{"formula": "Rb2CuI3", "sg": "C2/c", "xc": "r²SCAN+rVV10", "absolute value of eQV_zz/h at the copper nucleus [MHz]": 45.2, "maximum copper nuclear quadrupole resonance (NQR) frequency [MHz]": 22.6}
{"formula": "C4H16Cl2CuN4O8", "sg": "P-1", "xc": "r²SCAN+U+rVV10", "absolute value of eQV_zz/h at the chlorine nucleus [MHz]": 2.03, "maximum chlorine nuclear quadrupole resonance (NQR) frequency [MHz]": 1.02}
{"formula": "K2NaCu2Br6", "sg": "C2/m", "xc": "r²SCAN+U+rVV10", "absolute value of eQV_zz/h at the sodium nucleus [MHz]": 1.20, "maximum sodium nuclear quadrupole resonance (NQR) frequency [MHz]": 0.647, "EFG tensor eigenvalue Vzz for Cu [×10²¹ V/m²]": -3.71, "(Vxx − Vyy)/Vzz at the Cu site": 0.62, "absolute value of eQV_zz/h at the copper nucleus [MHz]": 19.8, "maximum copper nuclear quadrupole resonance (NQR) frequency [MHz]": 10.5}
{"formula": "BaCuO2", "sg": "P63/mmc", "xc": "r²SCAN+U", "absolute value of eQV_zz/h at the copper nucleus [MHz]": 104, "maximum copper nuclear quadrupole resonance (NQR) frequency [MHz]": 52.3, "EFG tensor eigenvalue Vzz for O [×10²¹ V/m²]": -7.04, "(Vxx − Vyy)/Vzz at the O site": 0.64, "absolute value of eQV_zz/h at the oxygen nucleus [MHz]": 4.36, "maximum oxygen nuclear quadrupole resonance (NQR) frequency [MHz]": 1.22}
{"formula": "CsK2BO3", "sg": "Pmmn", "xc": "r2SCAN", "absolute value of eQV_zz/h at the potassium nucleus [MHz]": 3.01, "maximum potassium nuclear quadrupole resonance (NQR) frequency [MHz]": 1.61, "EFG tensor eigenvalue Vzz for B [×10²¹ V/m²]": 2.62, "(Vxx − Vyy)/Vzz at the B site": 0.09, "absolute value of eQV_zz/h at the boron nucleus [MHz]": 2.57, "maximum boron nuclear quadrupole resonance (NQR) frequency [MHz]": 1.29}
{"formula": "CrGeSe4", "sg": "C2/m", "xc": "r²SCAN+rVV10", "absolute value of eQV_zz/h at the germanium nucleus [MHz]": 2.38, "maximum germanium nuclear quadrupole resonance (NQR) frequency [MHz]": 0.395}
{"formula": "CoRu3", "sg": "P63/mmc", "xc": "r2SCAN", "absolute value of eQV_zz/h at the ruthenium nucleus [MHz]": 5.72, "maximum ruthenium nuclear quadrupole resonance (NQR) frequency [MHz]": 1.53}
{"formula": "V6InGe", "sg": "Pm-3", "xc": "r2SCAN", "absolute value of eQV_zz/h at the indium nucleus [MHz]": 22.6, "maximum indium nuclear quadrupole resonance (NQR) frequency [MHz]": 3.77, "EFG tensor eigenvalue Vzz for Ge [×10²¹ V/m²]": 1.55, "(Vxx − Vyy)/Vzz at the Ge site": 0.00, "absolute value of eQV_zz/h at the germanium nucleus [MHz]": 7.33, "maximum germanium nuclear quadrupole resonance (NQR) frequency [MHz]": 1.22}
{"formula": "Eu2VMoO6", "sg": "P-1", "xc": "r²SCAN+U", "absolute value of eQV_zz/h at the molybdenum nucleus [MHz]": 4.20, "maximum molybdenum nuclear quadrupole resonance (NQR) frequency [MHz]": 1.22}
{"formula": "Sr2Pt4ZnSi3", "sg": "P-4m2", "xc": "r2SCAN", "absolute value of eQV_zz/h at the zinc nucleus [MHz]": 11.4, "maximum zinc nuclear quadrupole resonance (NQR) frequency [MHz]": 3.41}
{"formula": "ThCuPO", "sg": "P4/nmm", "xc": "r2SCAN", "absolute value of eQV_zz/h at the copper nucleus [MHz]": 1.25, "maximum copper nuclear quadrupole resonance (NQR) frequency [MHz]": 0.625, "EFG tensor eigenvalue Vzz for P [×10²¹ V/m²]": 0.36, "(Vxx − Vyy)/Vzz at the P site": 0.00, "EFG tensor eigenvalue Vzz for O [×10²¹ V/m²]": 0.94, "(Vxx − Vyy)/Vzz at the O site": 0.00}
{"formula": "Sr8In2Ga", "sg": "C2/m", "xc": "r2SCAN", "absolute value of eQV_zz/h at the gallium nucleus [MHz]": 11.5, "maximum gallium nuclear quadrupole resonance (NQR) frequency [MHz]": 5.77}